DFT-r2SCAN predicts that ZnAl$_2$SiN$_4$ [Pnma] has a V/N of 10 Å³/atom.
DFT-r2SCAN predicts that TlAg$_6$V$_5$F$_{36}$ [C2/m] has a V/N of 15 Å³/atom.
DFT-r2SCAN predicts that Ba$_2$CaRuO$_6$ [Fm-3m] has a V/N of 15 Å³/atom.
DFT-r2SCAN predicts that Ti$_3$Ag$_2$Al$_4$ [I4/mmm] has a V/N of 16 Å³/atom.
r²SCAN+rVV10 gives AgAuSc$_2$O$_4$ [R-3m] a V/N of 14 Å³/atom.
DFT-r2SCAN predicts that Zr$_6$Pd$_{16}$Si$_7$ [Fm-3m] has a V/N of 16 Å³/atom.
DFT-PBEsol predicts that TiCrCo2Si2 [Pmn21] has a V/N of 12 Å³/atom.
r²SCAN+rVV10 predicts that GdCuCd$_7$Zn$_7$Te$_8$Se$_8$ [Cm] has a V/N of 28 Å³/atom.